First-principles data

Formula  Symmetry  Functional  Bulk modulus K [GPa]
rhombohedral Ag3K3SbAs  R3m, No. 160  HSE06 hybrid DFT  21
monoclinic PtHf3S8  P2/m, No. 10  MACE-MPA-0+D3(BJ) (machine-learned potential)  43
Ti2Cr2CN3  R-3m  DFT (PBEsol)  281
orthorhombic Sn4PtIrSr2  Amm2, No. 38  SevenNet-l3i5 (machine-learned potential)  53